| compound | space group | system | method | remark | result |
|---|---|---|---|---|---|
| cubic antiperovskite Ca$_3$GeO | Pm$\bar{3}$m, no. 221 | Na$_\text{Ca}$ defect, 1-in-24 replacement | WC | doubtful: it includes the strain energy of another functional's geometry | energy of substitution 0.91 eV |
| rhombohedral Ti$_4$Pt$_4$GeSi$_3$ | R3m, no. 160 | V$_\text{Si}^{0}$ defect (site 3 of 3), 36-atom supercell | HSE06 hybrid DFT | - | computed largest gap near E$_F$ 0.303 eV; computed occupied-unoccupied gap 0.000 eV; total magnetic moment per cell 2 μB; maximum local spin moment 0.271 μB |
| ZrNiSi | Imm2 | (100) surface, 5.9 Å film | PET-OMat-S (machine-learned potential) | - | surface formation energy 2.17 J m-2 |
| orthorhombic IrAl$_3$ | Pnma, no. 62 | (010)-oriented surface, t$_{film}$ = 11.5 Å | DFT (PBEsol) | - | computed band gap 0.00 eV |
| orthorhombic Zr$_4$N$_4$AtI$_3$ | Fmm2, no. 42 | - | rev-vdW-DF2 | - | volume per atom 24.6 Å³/atom |
| monoclinic Cd$_4$MgZn$_3$S$_2$Te$_6$ | Cm, no. 8 | - | PET-OMat-S (machine-learned potential) | - | isotropic aggregate V$_S$ 1.751 km s⁻¹; θ$_D$ from the mean sound velocity 186.3 K |
| triclinic Co$_3$NiPt$_4$Se$_{16}$ | P1, no. 1 | - | rVV10 | - | computed band gap 0.00 eV |
| rhombohedral Co$_2$Pt$_2$Ni$_3$ | R3m, no. 160 | Ag$_\text{Ni}$ defect (site 2 of 3), 16.7% Ag-doped | TM | - | density of states N(E) averaged over approximately E$_F$ ± 0.4 eV 1.093 states/eV per atom; spin polarisation near the Fermi level -65.60 %; total magnetic moment per cell 11.94 μB; maximum local spin moment 1.910 μB |
| tetragonal Ti$_5$Se$_4$ | I4/m, no. 87 | Sc$_\text{Ti}$ defect (7-fold site), 1-in-15 replacement | r2SCAN meta-GGA | - | a 9.734 Å; cell length c 3.524 Å; average of the 7 shortest interatomic distances from the doping site 2.735 Å; ΔV/V (per-atom volumes) 1.891 % |
| cubic BaIrGe | P2$_1$3, no. 198 | Ca$_\text{Ba}$ defect, 1-in-8 replacement | HSE06 hybrid DFT | - | density of states N(E) averaged over approximately E$_F$ ± 0.4 eV 0.417 states/eV per atom |
| rhombohedral NaMnCl$_3$ | R$\bar{3}$, no. 148 | (10$\bar{1}$1)-oriented surface, t$_{film}$ = 10.8 Å | HSE06 hybrid DFT | - | ionization potential 6.96 eV |
| orthorhombic Al$_4$InP$_3$Sb$_2$ | Imm2, no. 44 | - | r2SCAN meta-GGA | - | average distance from Al to its 4 nearest neighbors 2.520 Å |
| tetragonal ErMn$_2$Si$_2$ | I4/mmm, no. 139 | Hf$_\text{Er}$ defect, 1-in-5 replacement | PBEsol+DMFT | - | largest persistent d-electron local moment in the paramagnet 1.913 μB; instantaneous d-shell moment (maximum over sites) 2.577 μB |
| trigonal TiTaGe | P31m, no. 157 | V$_\text{Ta}^{0}$ defect, 27-atom supercell | sX-LDA | - | density of states N(E) averaged over approximately E$_F$ ± 0.4 eV 0.438 states/eV per atom |
| tetragonal FeSi$_2$ | - | (101)-oriented surface, t$_{film}$ = 9.5 Å | r2SCAN meta-GGA | - | surface formation energy 1.68 J m-2 |
| cubic BaYB$_{12}$ | Fm$\bar{3}$m, no. 225 | Y$_\text{i}^{0}$ defect, 56-atom supercell | DFT-LDA | - | density of states N(E) averaged over approximately E$_F$ ± 0.4 eV 0.126 states/eV per atom |